Calculated properties

When NiPt<sub>2</sub>CoW<sub>2</sub> (P4mm) is calculated with DFT-r2SCAN, the formation energy is -0.1 eV per atom. We ran LDA (VWN) on SbOBr (P4/nmm) (+4.5% biaxial strain in the (001) plane, other dimensions held) and found that its mean electron effective mass is 0.33 electron masses.